Task: estimate the r2SCAN meta-GGA result for tetragonal Nb2Co2Zn in P4/mbm, no. 127.
Answer: Nb-4d N(E_F) per eV per Nb atom 0.41, Co-3d N(E_F) per eV per Co atom 0.39 and Zn-3d N(E_F) per eV per Zn atom 0.009

Q: What does r2SCAN meta-GGA give for orthorhombic SmCoC2 in Amm2, no. 38?
A: The Sm-5d N(E_F) per eV per Sm atom is 0.26, the Co-3d N(E_F) per eV per Co atom is 0.74 and the C-2p N(E_F) per eV per C atom is 0.12.

Task: estimate the r2SCAN meta-GGA result for cubic Gd3Ni6Al2 in Im-3m, no. 229.
Answer: Gd-5d N(E_F) per eV per Gd atom 0.47, Gd-4f N(E_F) per eV per Gd atom 0.013, Ni-3d N(E_F) per eV per Ni atom 0.24 and Al-3p N(E_F) per eV per Al atom 0.37

Q: What does r2SCAN+rVV10 give for monoclinic CaLaY2As4 in P2/m, no. 10?
A: The Ca-3d N(E_F) per eV per Ca atom is 0.23, the La-5d N(E_F) per eV per La atom is 0.22, the La-4f N(E_F) per eV per La atom is 0.084, the Y-4d N(E_F) per eV per Y atom is 0.16, the As-4s N(E_F) per eV per As atom is 0.003 and the As-4p N(E_F) per eV per As atom is 0.71.

Task: estimate the r2SCAN meta-GGA result for orthorhombic AuZnAl in Fddd, no. 70.
Answer: Au-5d N(E_F) per eV per Au atom 0.063, Zn-3d N(E_F) per eV per Zn atom 0.008 and Al-3p N(E_F) per eV per Al atom 0.40

Task: estimate the r2SCAN meta-GGA result for orthorhombic Ba6MgZn2 in Immm, no. 71.
Answer: Ba-5d N(E_F) per eV per Ba atom 0.81 and Zn-3d N(E_F) per eV per Zn atom 0.004

Q: What does r2SCAN meta-GGA give for orthorhombic PrNiC2 in Amm2, no. 38?
A: The Pr-5d N(E_F) per eV per Pr atom is 0.76, the Ni-3d N(E_F) per eV per Ni atom is 0.39 and the C-2p N(E_F) per eV per C atom is 0.18.

Q: What does r2SCAN meta-GGA give for tetragonal TbPd2Si2 in I4/mmm, no. 139?
A: The Tb-5d N(E_F) per eV per Tb atom is 0.57, the Pd-4d N(E_F) per eV per Pd atom is 0.31 and the Si-3p N(E_F) per eV per Si atom is 0.31.

Q: What does r2SCAN meta-GGA give for orthorhombic SrNiCuAl5 in Imm2, no. 44?
A: The Sr-4d N(E_F) per eV per Sr atom is 0.26, the Ni-3d N(E_F) per eV per Ni atom is 0.29, the Cu-3d N(E_F) per eV per Cu atom is 0.063 and the Al-3p N(E_F) per eV per Al atom is 0.23.

Task: estimate the r2SCAN meta-GGA result for tetragonal Hf2TaAl in P4/mmm, no. 123.
Answer: Hf-5d N(E_F) per eV per Hf atom 0.82, Ta-5d N(E_F) per eV per Ta atom 1.33 and Al-3p N(E_F) per eV per Al atom 0.39

Task: estimate the r2SCAN+rVV10 result for orthorhombic KAg3Br6 in Cmmm, no. 65.
Answer: Ag-4d N(E_F) per eV per Ag atom 0.31 and Br-4p N(E_F) per eV per Br atom 0.35

Task: estimate the r2SCAN meta-GGA result for orthorhombic MgPtO2 in Cmmm, no. 65.
Answer: Pt-5d N(E_F) per eV per Pt atom 0.93 and O-2p N(E_F) per eV per O atom 0.25